Calculated properties

[GGA-PBE] yttrium sesquitelluride, 2D sheet: average in-plane Young's modulus of the sheet = 54.00 N/m
[GGA-PBE] WS2, sheet: average in-plane Young's modulus of the sheet = 138.7 N/m
[GGA-PBE] germanium monoselenide, 2D sheet: average in-plane Young's modulus of the sheet = 30.84 N/m
[SevenNet-l3i5 (machine-learned potential)] BeAl2S4, 2D sheet: average in-plane Young's modulus of the sheet = 95.25 N/m
[PET-OMat-S+D3(BJ) (machine-learned potential)] boron antimonide, 2D sheet: average in-plane Young's modulus of the sheet = 79.96 N/m
[r²SCAN] platinum diselenide, 2D sheet: average in-plane Young's modulus of the sheet = 75.71 N/m
[PET-OMat-S (machine-learned potential)] molybdenum ditelluride, 2D sheet: average in-plane Young's modulus of the sheet = 73.27 N/m
[PET-OMat-S (machine-learned potential)] WSTe, 2D sheet: average in-plane Young's modulus of the sheet = 102.9 N/m
[Stillinger-Weber (force field)] WSeTe, sheet: average in-plane Young's modulus of the sheet = 102.7 N/m
[SevenNet-l3i5 (machine-learned potential)] InGaS2, 2D sheet: average in-plane Young's modulus of the sheet = 41.34 N/m
[SevenNet-0 (machine-learned potential)] TiSSe, 2D sheet: average in-plane Young's modulus of the sheet = 44.70 N/m
[GFN1-xTB (tight binding)] WSSe, sheet: average in-plane Young's modulus of the sheet = 112.1 N/m
[rVV10] GeSb2SeTe3, 2D sheet: average in-plane Young's modulus of the sheet = 73.77 N/m
[PET-OMAD-S (machine-learned potential)] MoSSe, 2D sheet: average in-plane Young's modulus of the sheet = 112.2 N/m
[MACE-MPA-0+D3(BJ) (machine-learned potential)] WMoTe4, 2D sheet: average in-plane Young's modulus of the sheet = 71.01 N/m